Calculated properties

W2S3Se (space group Cm), -2% biaxial strain in the (100) plane by PBE0 (remark: doubtful: it includes the strain energy of another functional's geometry) → energy relative to the unstrained cell 16.25 meV/atom
monoclinic Nb$_{2}$Zr$_{3}$O$_{10}$ (space group C2/m), uniaxial [100] strain of -2.4%, laterally clamped by MACE-MPA-0 (machine-learned potential) → energy relative to the unstrained cell 6.687 meV/atom, uniaxial stress, positive in tension -8.192 GPa
anatase-type ZrO2 (space group I41/amd), -3% biaxial strain in the (110) plane by r2SCAN meta-GGA → energy relative to the unstrained cell 14.66 meV/atom, mean in-plane stress, positive in tension -5.484 GPa
BaCaTi2O6 (space group P4mm, No. 99), uniaxial strain ε = +1% along [110] by DFT (PBE) → energy relative to the unstrained cell 0.697 meV/atom, uniaxial stress, positive in tension 1.269 GPa
hexagonal Ge$_{3}$Si$_{3}$N$_{8}$ (space group P-6), -1% biaxial strain parallel to (0001) by DFT (PBEsol) → energy relative to the unstrained cell 3.478 meV/atom, mean in-plane stress, positive in tension -4.746 GPa
orthorhombic AlSc$_{2}$N$_{3}$ (space group Immm), under +4.5% shear between [001] and [100] by PET-OMAD-S (machine-learned potential) → energy relative to the unstrained cell 8.751 meV/atom, shear stress 6.074 GPa
Cu2CdSiSe4 (space group I-4), +2.4% biaxial strain in the (001) plane, other dimensions held by DFT (PBEsol) → energy relative to the unstrained cell 10.51 meV/atom, mean in-plane stress, positive in tension 3.111 GPa
H$_{4}$MgCdO$_{4}$, isolated sheet, +4% in-plane biaxial strain by DFT (PBEsol) → energy relative to the unstrained cell 13.12 meV/atom, mean in-plane stress, positive in tension 2.779 N/m
beta-Zn2V2O7 (space group C2/m), -1.2% uniaxial strain along [100] by DFT (PBEsol) → energy relative to the unstrained cell 0.468 meV/atom, uniaxial stress, positive in tension -0.836 GPa
trigonal Nb$_{4}$S$_{3}$Se$_{5}$ (space group P3m1), -3% biaxial strain parallel to (0001) by PBE+D3(BJ) → energy relative to the unstrained cell 24.75 meV/atom, mean in-plane stress, positive in tension -6.884 GPa
post-perovskite IrCaO$_{3}$, +1% biaxial strain parallel to (001) by PET-OMat-S (machine-learned potential) → energy relative to the unstrained cell 2.496 meV/atom, mean in-plane stress, positive in tension 3.360 GPa
CaMgCuS3 (space group P-6), +3% uniaxial strain along [0001], other dimensions held by MACE-MPA-0 (machine-learned potential) → energy relative to the unstrained cell 5.501 meV/atom, uniaxial stress, positive in tension 2.681 GPa
anatase (TiO$_{2}$), -3% biaxial strain parallel to (100) by Buckingham (force field) → energy relative to the unstrained cell 28.22 meV/atom, mean in-plane stress, positive in tension -14.34 GPa
marcasite-type FeP$_{2}$, +1.5% biaxial strain parallel to (001) by MACE-MPA-0 (machine-learned potential) → energy relative to the unstrained cell 7.741 meV/atom, mean in-plane stress, positive in tension 6.429 GPa
SiO2 (space group P6222), -2% biaxial strain in the (0001) plane by non-SCC DFTB (tight binding) → energy relative to the unstrained cell 4.478 meV/atom, mean in-plane stress, positive in tension -2.744 GPa
SnGeSSe3 (space group P3m1), +1% uniaxial strain along [1-100] by r2SCAN+D3(BJ) → energy relative to the unstrained cell 0.804 meV/atom, uniaxial stress, positive in tension 1.117 GPa
monoclinic TiZrO$_{4}$ (space group P2/c), +2% equibiaxial strain in (010), other strain components zero by BLYP (remark: doubtful: it includes the strain energy of another functional's geometry) → energy relative to the unstrained cell -21.32 meV/atom
defect chalcopyrite Ga$_{2}$ZnSe$_{4}$, +1% biaxial strain parallel to (001) by PET-OMat-S (machine-learned potential) → energy relative to the unstrained cell 0.843 meV/atom, mean in-plane stress, positive in tension 0.532 GPa
cubic Cu$_{2}$O (space group Pn-3m), [111] axis strained uniaxially by -1.5% by PET-OMat-S (machine-learned potential) → energy relative to the unstrained cell 0.130 meV/atom, uniaxial stress, positive in tension -0.121 GPa
rhombohedral Ta$_{2}$VTi$_{2}$C$_{5}$ (space group R-3m), -1.5% biaxial strain parallel to (0001) by DFT (PBEsol) → energy relative to the unstrained cell 9.142 meV/atom, mean in-plane stress, positive in tension -9.876 GPa
rhombohedral Cd$_{5}$S$_{3}$Se$_{2}$ (space group R3m), -1.5% equibiaxial strain in (11-20), other strain components zero by Stillinger-Weber (force field) → energy relative to the unstrained cell 5.276 meV/atom, mean in-plane stress, positive in tension -2.229 GPa
trigonal Co$_{2}$RhRu (space group P3m1), +1.5% equibiaxial strain in (0001), other strain components zero by PET-OMat-S (machine-learned potential) → energy relative to the unstrained cell 8.958 meV/atom, mean in-plane stress, positive in tension 7.325 GPa
antiperovskite AlCo$_{3}$C, under +4.5% shear between [110] and [001] by r2SCAN meta-GGA → energy relative to the unstrained cell 6.271 meV/atom, shear stress 4.445 GPa
Fe2PtNi (space group Pmmm), +3% biaxial strain in the (010) plane by DFT (PBEsol) (remark: doubtful) → energy relative to the unstrained cell 18.81 meV/atom